We ran r2SCAN+rVV10 on C14H18N4O12Zn [P-1, no. 2] and found that its hole effective mass at 11° from [1−10] is 3.3 mₑ and its hole effective mass at 3° from [110] is 25 mₑ. When HgO6TeTi [P-31c, no. 163] is calculated with DFT (r2SCAN), the effective hole mass parallel to the ab plane is 1.3 mₑ and the c-axis hole mass mh,c is 0.93 mₑ. We ran DFT (r2SCAN) on Ti3Ni4Bi2Sb2 [I-42m] and found that its effective hole mass parallel to the ab plane is 0.55 mₑ. We ran r2SCAN+rVV10 on GeKS4Tb [P2_1, no. 4] and found that its hole effective mass along b is 0.33 mₑ, its hole effective mass at 7 degrees from the crystallographic a direction is 4.0 mₑ and its mh* (7° from c*) is 15 mₑ.